First-principles data

r2SCAN+rVV10 predicts that a shorted capacitor of polar (Pca21) Hf0.5Zr0.5O2 (111) between Ru(0001) electrodes (6 cation planes thick, ordered alloy, hcp Ru strained to fit the film, abrupt single-domain model, polarization counted from cubic fluorite, polarized from bottom to top, with one added H atom just under cation plane 6 from the bottom (by its place in the cubic fluorite), one per 45 Å², neutral cell, planes counted from the interface that the polarization points away from) (remark: not checked against measurements) has a defect-induced band shift relative to the Fermi level in cation plane 1 of -0.03 eV, a defect-induced band shift relative to the Fermi level in cation plane 2 of -0.08 eV, a defect-induced band shift relative to the Fermi level in cation plane 3 of -0.14 eV, a defect-induced band shift relative to the Fermi level in cation plane 4 of -0.21 eV, a defect-induced band shift relative to the Fermi level in cation plane 5 of -0.29 eV and a defect-induced band shift relative to the Fermi level in cation plane 6 of -0.12 eV.